First-principles data

DFT-r2SCAN predicts that a (110) slab of HfPdCuIn (F-43m) (6.8 Å thick film) has a work function of 4.3 eV. DFT-PBEsol gives TaCo (P21/m) a mean atomic volume of 14 A^3/atom.